Within DFT-r2SCAN, Ta2WC2 (P4/nmm) is found to have a density of 15.53 g/cm^3, an energy relative to competing phases of -15 meV/atom, a cohesive energy E_c of 8.39 eV/atom and a D(E_F) of 0.22 per eV per atom.

hexagonal manganese phosphide (P63/mmc, hexagonal) was studied in DFT-r2SCAN, where its E_form equals -0.50 eV/atom. Measurements on MnP (Pnma) find a formation enthalpy of -23 kcal/mol (298 K).

orthorhombic Hf5TaAs3 (Pnnm, orthorhombic) was studied in DFT-r2SCAN, where its B_0 equals 151 GPa.

Within DFT-r2SCAN, tetragonal CrCoIrPdPtZn3 (P-4m2, tetragonal) is found to have an average volume per atom of 13.5 Å³/atom.